{"compound": "Os adatom on Cu(110)", "method": "r2SCAN+rVV10", "remark": "the adatom is metastable, as it's lower once it enters or rearranges the surface", "exchange-reaction energy with a surface atom [eV]": -0.546}
{"compound": "single adsorbed ruthenium atom on (111)-oriented gold strained 3% in biaxial tension", "method": "r2SCAN+rVV10", "remark": "the adatom is metastable, as it's lower once it enters or rearranges the surface", "exchange-reaction energy with a surface atom [eV]": -0.800}
{"compound": "Nb adatom on Fe(100)", "method": "RPBE", "remark": "functionals disagree on its spin", "exchange-reaction energy with a surface atom [eV]": -0.521}
{"compound": "W adatom on Ag(100)", "method": "r2SCAN+rVV10", "exchange-reaction energy with a surface atom [eV]": -0.967}